Within HSE06+D3(BJ), In2Sb2Se3Te3 (P2/m) is found to have a calculated E_gap of 0.00 eV.